Relaxed structures from a DFT study of one impact of a neutral 25 eV Ar atom on Si(100)-(2×1), with one H on each dimer atom; incident along the normal, on a line that passes 0.35 Å from H 1.4 Å above the top and 0.28 Å from Si at the top

They can include metastable forms, forms that only their symmetry keeps from distorting, and reference structures, such as a clean host or a free molecule. Many lattices were held, and may come from another functional. Learned potentials proposed many of the starting structures, and made any amorphous part.

A slab after an impact (48 H and 144 Si atoms), relaxed in r2SCAN with the first 64 atoms held:
192
Lattice="10.8715 10.8715 0 -10.8715 10.8715 0 0 0 27.1" pbc="T T F"
H 0.806 0.806 2.006
H 1.912 1.912 2.006
H -1.914 3.522 2
H 3.524 3.524 2.006
H -0.804 4.632 2
H 4.63 4.63 2.006
H -4.63 6.241 2.006
H 0.804 6.239 2
H 6.242 6.242 2.006
H -3.524 7.348 2.006
H 7.348 7.348 2.006
H 1.914 7.35 2
H -7.35 8.957 2
H -1.912 8.959 2.006
H 3.522 8.957 2
H 8.959 8.959 2.006
H -6.239 10.068 2
H -0.806 10.066 2.006
H 4.632 10.068 2
H 10.066 10.066 2.006
H -4.632 11.675 2
H 0.806 11.677 2.006
H 6.239 11.675 2
H -3.522 12.786 2
H 1.912 12.784 2.006
H 7.35 12.786 2
H -1.914 14.393 2
H 3.524 14.395 2.006
H -0.804 15.504 2
H 4.63 15.502 2.006
H 0.804 17.111 2
H 1.914 18.222 2
Si 0 0 2.928
Si -2.718 2.718 2.928
Si 2.718 2.718 2.928
Si -5.436 5.436 2.928
Si 0 5.436 2.928
Si 5.436 5.436 2.928
Si -8.154 8.154 2.928
Si -2.718 8.154 2.928
Si 2.718 8.154 2.928
Si 8.154 8.154 2.928
Si -5.436 10.872 2.928
Si 0 10.872 2.928
Si 5.436 10.872 2.928
Si -2.718 13.589 2.928
Si 2.718 13.589 2.928
Si 0 16.307 2.928
Si -1.359 1.359 4.287
Si -4.077 4.077 4.287
Si 1.359 4.077 4.287
Si -6.795 6.795 4.287
Si -1.359 6.795 4.287
Si 4.077 6.795 4.287
Si -9.513 9.513 4.287
Si -4.077 9.513 4.287
Si 1.359 9.513 4.287
Si 6.795 9.513 4.287
Si -6.795 12.231 4.287
Si -1.359 12.231 4.287
Si 4.077 12.231 4.287
Si -4.077 14.948 4.287
Si 1.359 14.948 4.287
Si -1.359 17.666 4.287
Si 0.026 2.697 5.648
Si -2.75 5.409 5.576
Si 0.001 8.193 5.584
Si -8.152 10.874 5.631
Si 2.73 10.857 5.646
Si -5.429 13.591 5.626
Si 5.44 13.589 5.637
Si -2.72 16.31 5.638
Si -0.004 19.035 5.637
Si 2.73 5.41 5.657
Si -5.441 8.17 5.663
Si 5.441 8.154 5.669
Si -2.729 10.876 5.666
Si 8.151 10.876 5.668
Si 0.005 13.592 5.664
Si 2.714 16.31 5.663
Si -1.471 3.985 6.919
Si 1.389 6.88 6.932
Si -4.095 6.722 6.955
Si -6.808 9.547 7.013
Si -1.28 9.538 6.97
Si 4.077 9.515 7.038
Si -9.479 12.226 7.018
Si 1.391 12.221 7.005
Si 6.776 12.241 7.025
Si -4.083 12.269 7.012
Si -6.747 14.946 7.011
Si 4.087 14.929 7.006
Si -1.366 14.976 7.012
Si -4.054 17.661 7.022
Si 1.345 17.697 7.008
Si -1.334 20.391 7.019
Si -0.689 5.96 7.814
Si -2.263 7.699 8.015
Si -8.186 8.209 8.366
Si -10.839 10.881 8.388
Si 0.051 10.87 8.382
Si 5.417 10.895 8.393
Si -5.528 10.998 8.357
Si -8.11 13.599 8.353
Si -2.74 13.636 8.378
Si 2.759 13.555 8.378
Si 8.114 13.601 8.408
Si -5.403 16.296 8.4
Si -0.019 16.349 8.375
Si 5.447 16.276 8.369
Si -2.677 19.013 8.377
Si 2.693 8.155 8.46
H -3.456 8.959 8.696
Si 0.989 6.336 9.416
Si -6.794 6.819 9.621
Si -1.347 12.249 9.638
Si 1.374 14.956 9.632
Si -1.307 1.416 9.695
Si 1.459 4.08 9.692
Si 4.072 6.734 9.749
Si 6.818 9.516 9.665
Si -4.084 4.098 9.818
Si -9.505 9.55 9.821
Si -4.227 9.709 9.753
Si 4.095 12.234 9.843
Si -6.808 12.292 9.817
Si -4.066 14.964 9.835
Si -1.346 17.688 9.826
Si 1.367 9.555 9.85
Si -1.41 6.903 10.046
Si 2.734 16.321 10.944
Si 0.04 2.839 11.029
Si 5.458 8.145 10.989
Si -5.455 8.166 10.969
Si -2.666 10.896 10.998
Si 8.191 10.897 10.97
Si 0.023 13.6 10.958
Si 2.789 5.297 11.175
Si -8.146 10.929 11.215
Si -5.423 13.597 11.242
Si 5.463 13.594 11.231
Si -2.705 16.323 11.227
Si 0.018 19.059 11.219
Si -2.734 5.388 11.279
Si 0.104 8.195 11.333
Si 2.747 10.88 11.257
Si -1.259 14.894 12.443
Si 4.024 15.051 12.443
Si 1.456 17.613 12.433
Si 1.488 1.646 12.457
Si 6.703 6.831 12.488
Si -4.139 6.907 12.453
Si 4.17 9.404 12.493
Si -6.719 9.476 12.454
Si -1.408 9.621 12.523
Si 9.518 9.668 12.469
Si -3.97 12.176 12.462
Si 6.922 12.173 12.474
Si 1.298 12.329 12.47
Si -1.203 4.13 12.559
Si 1.391 6.615 12.594
Si -6.934 14.765 12.626
Si -0.353 0.657 13.678
Si -2.141 2.268 13.665
Si -5.937 5.979 13.658
Si 3.24 7.583 13.706
Si -7.643 7.678 13.659
Si -3.219 8.687 13.692
Si 7.685 8.68 13.678
Si -4.918 10.39 13.666
Si 5.974 10.371 13.673
Si -0.501 11.441 13.706
Si -2.203 13.137 13.684
Si 2.233 14.131 13.659
Si 0.528 15.83 13.651
Si 4.889 5.819 13.757
Si 0.236 5.208 14.083
H -0.774 6.254 14.537
H 0.149 16.209 15.045
H -0.033 0.219 15.068
H -2.532 2.588 15.072
H -5.561 5.604 15.054
H -8.035 8.034 15.056
H 2.909 7.996 15.103
H -2.887 8.301 15.093
H 8.061 8.319 15.078
H 5.611 10.744 15.073
H -5.304 10.768 15.058
H -0.119 11.08 15.104
H -2.585 13.543 15.07
H 2.607 13.767 15.059
H 5.365 5.602 15.156
